We ran HSE06 on a complex of N substituting for C and a Si monovacancy (N_C–V_Si) in 3C-SiC (F4̄3m, No. 216) (3C polytype, charge 0, spin 3/2, about C3v symmetry, nucleus: C with 3 Si at 1.84 Å, with the most spin, mean of 3 alike) (remark: a state with opposed spins is lower; not HSE06's ground state) and found that its principal ¹³C hyperfine value (smallest in size) is 14.2 MHz, its principal ¹³C hyperfine value (middle in size) is 14.4 MHz, its principal ¹³C hyperfine value (largest in size) is 78.8 MHz and its core-polarization part of the isotropic ¹³C hyperfine coupling is -24.6 MHz.